formula	space group	case	functional	remark	result
Ca-Au-Zn-Ga compound CaAuZnGa₂	Imm2, orthorhombic	neutral Ga vacancy defect (5-fold site), relative to the pure elements, supercell of 25 atoms	hybrid DFT (HSE06)	doubtful: it includes the strain energy of another functional's geometry	formation energy E_f 1.21 eV
Pt-Au compound Pt₂Au	-	thin (0001)-oriented layer, ~14 Å thick ({111} of the parent cubic lattice)	HLE17	-	computed Eg 0.00 eV
zirconium manganese germanide ZrMnGe	-	thin (001)-oriented layer, approximately 14 Å thick, indexed in the ordered unit cell, with Ti on the outermost Zr sites	HSEsol	-	computed Eg 0.00 eV
Mg-Co-Sn compound Mg₆CoSn₂	P6̄2m, hexagonal	Au replacing Mg (13-fold site), 1 in every 18 substituted	r2SCAN+rVV10	-	average DOS within approximately ±0.4 eV of the Fermi level 0.392 states/eV per atom
zirconium titanium nickel antimonide Zr₃Ti₃NiSb₂	P31m, trigonal	Ag replacing Ti, 1 in every 9 substituted	r2SCAN+SOC	doubtful: it includes the strain energy of another functional's geometry	substitution energy E_sub 0.74 eV
gold tin antimonide Au₃Sn₂Sb₂	C2/m, monoclinic	-	hybrid DFT (HSE06)	-	average DOS within approximately ±0.2 eV of the Fermi level 0.353 states/eV per atom
Ir-Co compound Ir₃Co	I4/mmm, tetragonal	-	PBEsol+DMFT	-	long-time d-shell moment in the paramagnet (maximum over sites) 0.589 μ_B; largest instantaneous d-electron local moment 1.597 μ_B; quasiparticle mass renormalisation 1.383
In₈TeSeS₂	Cm, monoclinic	-	DFT (PBEsol)	-	formation enthalpy -0.26 eV per atom
Ti-Pd-In compound Ti₂Pd₃In	P3̄m1, trigonal	Au replacing Pd (next to 1 In, 6 Pd and 7 Ti), 1 in every 18 substituted	DFT (r2SCAN)	-	average DOS within approximately ±0.4 eV of the Fermi level 0.838 states/eV per atom
MgCdZnTe3	Imm2	(100) surface, 8.9 Å film	HSEsol+SOC	-	electron affinity χ 3.43 eV
CsHgInCl6	P312	(11-20) surface, 10.1 Å film	HISS	doubtful: it includes the strain energy of another functional's geometry	surface energy γ 0.09 J/m2
Y4ScSb5	-	(100) film, about 14 Å thick ({310} on the underlying cubic axes), with Dy for the outermost Y	DFT (PBEsol)	-	mean distance to the closest neighbouring atom 2.952 angstrom; thickness between the outermost atoms 13.74 angstrom; nearest-neighbor distance between a substituted site and the rest of the film 2.973 angstrom
gold tin phosphide AuSn₅P₄	I4/mmm, tetragonal	-	DFT (PBEsol)	-	average DOS within approximately ±0.2 eV of the Fermi level 0.392 states/eV per atom
titanium selenide Ti₅Se₄	I4/m, tetragonal	Bi replacing Ti (7-fold site), 20% Bi-doped	hybrid DFT (HSE06)	-	average DOS within approximately ±0.4 eV of the Fermi level 0.429 states/eV per atom
Ba2Na2SeSF2	Imma	-	PET-MAD-S 1.6 (machine-learned potential)	-	VRH shear modulus G 22.16 GPa; Young's modulus (Voigt–Reuss–Hill average) 56.19 GPa; largest normal-mode wavenumber at the simulation cell's Brillouin-zone center 315.9 cm⁻¹; E_mix (ref. BaNaSeF and BaNaSF, both P4/nmm) 3.102 meV/atom; Hill-averaged Poisson ratio 0.268; polycrystalline longitudinal elastic wave velocity vl 4.104 km s⁻¹
Cu-Pt compound Cu₈Pt₃	C2/m, monoclinic	-	DFT (r2SCAN)	-	formation enthalpy -0.15 eV per atom
B1 CdSe	-	Co replacing Cd, 1 in every 16 substituted	SevenNet-0 (machine-learned potential)	-	substitution energy E_sub 1.38 eV
potassium indium telluride KInTe₂	I4/mcm, tetragonal	-	hybrid DFT (HSE06)	-	computed direct band gap 2.066 eV
titanium molybdenum tantalum selenide TiMo₂TaSe₈	Pmm2, orthorhombic	Sb replacing Mo (site 2 of 2), 1 in every 8 substituted	DFT-LDA	-	average DOS within approximately ±0.4 eV of the Fermi level 0.537 states/eV per atom
In₅AlP₄Sb₂	Pmm2, orthorhombic	neutral Sb on the In site (next to 2 P and 2 Sb), 24-atom supercell	SOGGA	doubtful	total spin moment per cell 0.102 μ_B; maximum spin magnetic moment on a single atom 0.016 μ_B
Ta-V-Rh compound Ta₂V₃Rh	P6₃/mmc, hexagonal	Ti replacing Ta, 1 in every 12 substituted	hybrid DFT (HSE06)	-	average DOS within approximately ±0.4 eV of the Fermi level 0.638 states/eV per atom
Ru2Pt5AgAl7	Cm	Ge substituting for Al (site 4 of 7), 1 in 21	DFT (PBEsol)	-	substitution energy E_sub 0.48 eV
scandium hafnium zirconium nitride Sc₃Hf₂ZrN₆	C2/m, monoclinic	neutral Sc vacancy defect (site 1 of 2), 36-atom supercell	DFT (r2SCAN)	-	average DOS within approximately ±0.4 eV of the Fermi level 0.198 states/eV per atom
Sc-Hf-Pt-Pd compound ScHfPtPd	F4̄3m, cubic	neutral Sc on the Hf site, 32-atom supercell	DFT (r2SCAN)	-	average DOS within approximately ±0.4 eV of the Fermi level 0.723 states/eV per atom